First-principles data

* Al1 Bi1 La1 O6 Sc1 (I-4): DFT (PBE) (remark: doubtful: it includes the strain energy of another functional's geometry) ΔE_mix vs. I4/m La2ScAlO6 and I4/m Bi2ScAlO6 -2.062 meV per atom